First-principles data

monoclinic Ge3Si3N8 in C2, neutral nitrogen vacancy (V_N) (site 4 of 4), 28-atom cell; DFT (PBEsol) (remark: doubtful: the moment doesn't fit the electron count, so bands are partly filled on this k-mesh); total magnetic moment per cell: 0.772 μ_B; largest local magnetic moment (spin contribution): 0.097 μ_B